DFT results

According to r²SCAN, BiCo2SbScTa (I-4, tetragonal) has a magnetization M of 0.00 μ_B/atom. According to r2SCAN+rVV10, LiLuTe4Zn2 (R3m, rhombohedral) has a B_0 of 41 GPa. At the r²SCAN level, AuCaCu4 (P-6m2, hexagonal) shows a mean atomic volume of 15.9 Å³ per atom. According to r²SCAN, the (100) surface of GaHf2TaO8 (I-42m) has a surface formation energy of 1.50 J/m^2.